rhombohedral KNbO3 [R3m] by HSE06 -> calculated widest DOS gap near the Fermi level E_F 3.897 eV, calculated HOMO-LUMO gap 3.897 eV
Rb2MgCdF6 [Fm-3m], neutral F interstitial, 30-atom cell by HSE06 -> calculated widest DOS gap near the Fermi level E_F 3.966 eV, calculated HOMO-LUMO gap 3.352 eV, net magnetic moment of the simulation cell (spin only) 1 Bohr magnetons, largest on-site spin moment 0.495 Bohr magnetons